{"compound": "Cr4Al13Si4", "space_group": "F-43m", "method": "r2SCAN meta-GGA", "logarithmic derivative of the magnetic moment with respect to volume": 2.00, "B [GPa]": 121}